We ran rev-vdW-DF2 on the loss of one H atom from adsorbed SiHCH3 to the Cu(111) surface, leaving SiCH3* and H* (remark: not checked against measurements) and found that its reaction energy (each species adsorbed separately) is -0.07 eV.